crystal & symmetry & case & functional & remark & VBM depth below vacuum [eV] \\
\hline
GaAgTe$_2$ & I$\bar{4}$2d & (110) facet, slab thickness = 8.9 Å & HSE06@PBE & - & 5.61 \\
Al2CTe & - & (11-20) film, about 7 Å thick (on the ordered crystal's own axes) & HSE06 hybrid DFT & - & 5.14 \\
In$_2$MgSe$_4$ & R$\bar{3}$m & freestanding sheet, 2-layer slab & PBE+D3(BJ) & - & 5.45 \\
B$_4$N$_3$P & R$\bar{3}$m & freestanding sheet, 5-layer slab & HSE06@PBE & doubtful & 6.52 \\
Ga2SSe & - & sheet & DFT-LDA & doubtful & 6.36 \\
Sn2GeSi & P3m1 & (11-20) surface, 8.6 Å film, hydrogen-capped & DFT (PBE) & - & 4.59 \\
MoW$_2$S$_3$Se$_3$ & Cm & freestanding sheet, 1-layer slab & PBE+D3(BJ) & doubtful & 5.29 \\
PtSnS$_4$ & P2/m & freestanding sheet, 2-layer slab & DFT-LDA & - & 6.11 \\
Rb$_2$S$_3$ & Cmc2$_1$ & (100) facet, slab thickness = 15.1 Å & DFT (PBE) & - & 4.43 \\
ordered Sn$_{0.25}$Ge$_{0.75}$Te & Cm & (010) facet, slab thickness = 6.3 Å & DFT (PBEsol) & - & 4.67 \\
AlGaInAs$_3$ & P3m1 & (11$\bar{2}$0) facet, slab thickness = 8.3 Å & HSE06 hybrid DFT & - & 5.51 \\
W2MoS5Se & Cm & sheet, 1 layer & r2SCAN+D3(BJ) & doubtful & 6.03 \\